{"compound": "SnS2", "space_group": "I-42d", "system": "(110) surface, 10.1 Å film", "experiment": "SnS2 (P-3m1): electron affinity = 4.16 eV (single crystal, 300 K, slight surface contamination, possible band bending, XPS and IPES)", "method": "r2SCAN", "electron affinity [eV]": 4.80}
{"compound": "(110)-oriented RhAgRb2Cl6 surface", "space_group": "Fm-3m", "system": "10.5 Å film", "method": "PBEsol", "ionization potential [eV]": 5.83}
{"compound": "AlGaN2", "space_group": "P4/nmm", "system": "neutral H interstitial (H_i), 32-atom cell", "method": "HSE06", "calculated widest gap near the Fermi level [eV]": 2.848, "calculated gap between filled and empty levels [eV]": 0.000}
{"compound": "(010)-oriented MgBaF4 surface", "space_group": "Cmcm", "system": "21.6 Å film", "method": "r2SCAN", "ionization potential [eV]": 8.73}